Ba2SrPbO5 (space group P-42m) by B3LYP (remark: doubtful: it includes the strain energy of another functional's geometry) → E_mix (ref. Ba3PbO5 and Sr3PbO5, both P-43m) 5.146 meV per atom